Computed values

Within HSE06, a (110)-oriented Ta<sub>4</sub>WCr surface (P4/mmm) (9.0-Å-thick slab) (remark: doubtful: it includes the strain energy of another functional's geometry) is found to have a surface energy per unit area of 2.81 J/m2.
Within PBEsol, a (11-20)-oriented Zn<sub>2</sub>InSb<sub>2</sub> surface (P-3m1) (6.5-Å-thick slab) is found to have a surface energy per unit area of 0.51 J/m2.
A (100) slab of InP (indium phosphide) (P4<sub>2</sub>/mnm) (14.3-Å-thick slab) was studied in HSE06, where its surface energy per unit area equals 0.45 J/m2. Measurements on InP (F-43m) find a surface energy of 0.86 J/m² ((110) face, fracture surface energy).
Within r2SCAN+D3(BJ)-ATM, a (10-11)-oriented Y<sub>3</sub>Se<sub>2</sub> surface (R-3c) (8.5-Å-thick slab) is found to have a surface energy per unit area of 1.02 J/m2.
Within r2SCAN, the (101) surface of FeRh3Al2 (P4/mmm) (11.2 Å film) is found to have a surface energy per unit area of 2.52 J/m2.
Within PET-OMat-S (machine-learned potential), a (110)-oriented Hf<sub>3</sub>TaFe<sub>4</sub> surface (P4/mmm) (4.3-Å-thick slab) is found to have a surface energy per unit area of 2.01 J/m2.
Within PBEsol, a (100)-oriented TaNi<sub>5</sub> surface (Cmmm) (7.2-Å-thick slab) is found to have a surface energy per unit area of 2.77 J/m2.
Within PET-OMat-S (machine-learned potential), a (10-11)-oriented Ir<sub>4</sub>Rh surface (R-3m) (7.0-Å-thick slab) is found to have a surface energy per unit area of 2.77 J/m2.
Within HSE06, the (100) surface of BaSr4Ca8 (C2/m) (12.6 Å film) (remark: doubtful: it includes the strain energy of another functional's geometry) is found to have a surface energy per unit area of 0.48 J/m2.
The (001) surface of CuSbTe (Pnma) (9.0 Å film) was studied in LDA (remark: doubtful: it includes the strain energy of another functional's geometry), where its surface energy per unit area equals 0.93 J/m2.
The (10-10) surface of LaScPt2Ge2 (P-3m1) (15.1 Å film) was studied in PET-OMat-S (machine-learned potential), where its surface energy per unit area equals 1.48 J/m2.
Within HSE06, a (11-20)-oriented B<sub>3</sub>P<sub>2</sub>As surface (P3m1) (4.9-Å-thick slab) (remark: doubtful: it includes the strain energy of another functional's geometry) is found to have a surface energy per unit area of 1.97 J/m2.
Within r2SCAN, a (10-10)-oriented Sc<sub>3</sub>Pd<sub>2</sub>Ni surface (P-3m1) (7.9-Å-thick slab) is found to have a surface energy per unit area of 1.50 J/m2.
The (110) surface of V3Al (P4/mmm) (4.3 Å film) was studied in PBEsol, where its surface energy per unit area equals 2.37 J/m2.
a (11-20)-oriented CsNaPH surface (P3m1) (5.1-Å-thick slab) was studied in r2SCAN, where its surface energy per unit area equals 0.29 J/m2.
A (100) slab of Bi<sub>2</sub>CuO<sub>4</sub> (copper bismuth oxide) (I4/mmm) (3.9-Å-thick slab) was studied in PBEsol, where its surface energy per unit area equals 0.69 J/m2.